Calculated properties

A complex of substitutional B on the Ga site and substitutional In on the Ga site in hexagonal gallium nitride (charge 0, C1 symmetry, local vibrational mode: the 7th highest of 7 found about its light atoms, in a phonon gap) was studied in r²SCAN (remark: its lab check passed, but had no case like this; the defect has a further local mode, which wasn't calculated), where its isotopic shift Δν in the harmonic approximation (¹⁰B relative to ¹¹B at the B atom of the defect) equals 4.5 cm⁻¹.
Within r²SCAN, Ga on Sn's site next to N on O's site in rutile SnO2 (P42/mnm) (charge +4, C1 symmetry, local vibrational mode: the 3rd highest of 4 found about its light atoms) (remark: its lab check passed, but had no case like this; may lie within the host's longitudinal optical band) is found to have an isotopic shift in harmonic frequency on replacing the defect's ¹⁴N with ¹⁵N of -4.3 cm⁻¹.